{"formula": "MnHf2Te2", "sg": "I4/mmm", "xc": "r2SCAN", "volume [A^3/atom]": 24.7}